First-principles data

Q: What does PBEsol at r2SCAN's lattice give for a vacancy of Si next to interstitial H in α-quartz SiO2 in P3221 (charge +1, C1 symmetry, local vibrational mode: the 3rd highest of 3 found about its light atoms, in a phonon gap) (remark: its lab check passed, but had no case like this; further local modes may be missing; may depend on the cell's size and k-points)?
A: The harmonic wavenumber ν̃ is 956 cm⁻¹.

Q: What does HSE06 at r2SCAN's lattice give for Al replacing Si paired with a Si-on-N antisite defect (AlSi–SiN) in β-N$_{4}$Si$_{3}$ (charge +4, Cs symmetry, local vibrational mode: the 2nd highest of 3, mostly of atoms other than the defect's Al, in a phonon gap) (remark: its lab check passed, but had no case like this)?
A: The harmonic wavenumber ν̃ is 786 cm⁻¹.

Q: What does rev-vdW-DF2 give for the band of the Hf-Cl stretch of Cl bonded to Hf (mixed with the motion of the slab's own bonds; the higher in wavenumber of 2 such; one mode per cell) at the reacting site after the step N-H* + HfCl4 → N-HfCl3* + HCl on (2×1)-reconstructed Si(100) surface with each dimer capped by one NH$_{2}$ and one H and all NH$_{2}$ on the same side of the row (in-plane cell area of 1.2 nm²) (remark: the product may have lower forms; less sure, as it couples to atoms that were held)?
A: The band position (harmonic approximation) is 373 cm⁻¹.

Task: estimate the rev-vdW-DF2 result for the band of the O-H stretch of OH bonded to Hf (3 modes per cell) on hydroxylated monoclinic HfO2(-111), with 2.3 terminal OH and 2.3 bridging OH per nm² (1.3 nm² cell) (remark: such values missed their lab check in r2SCAN+rVV10).
Answer: intensity-weighted harmonic frequency ΣI_iω_i/ΣI_i 3684 cm⁻¹